With r2SCAN, we obtain for cubic PbTiO3 (Pm-3m, no. 221) (input space group Pmmm, No. 47) (remark: doubtful: it includes the strain energy of another functional's geometry) an energy relative to the P4mm structure of 26.75 meV/atom.